DFT results

formula; functional; remark; result
palmierite-type Ba₃V₂O₈(0001) on an orthorhombic LaYO₃(110) substrate; r2SCAN+rVV10; -; "work of separation 1.26 J/m²; shortest distance across 2.49 Å; interface dipole -1.34 eV"
cubic LaRh₂(111) on a delafossite PtCoO₂(0001) substrate; r2SCAN+rVV10; -; "work of separation 4.09 J/m²; shortest distance across 2.00 Å; contact potential -4.93 eV"
orthorhombic Sc₂S₃(001) on a trigonal SrSb₂O₆(10-12) substrate; r2SCAN+rVV10; -; "work of separation 0.87 J/m²; shortest distance across 1.89 Å; interface dipole -0.07 eV"
P63/mmc La(0001) on R-3 ZnSnF6(01-12); r2SCAN+rVV10; this method failed a lab check: work of separation; work of separation 6.61 J/m²